BeThB2O6 (Pca2_1) was studied in HSE06, where its calculated bandgap energy equals 6.53 eV.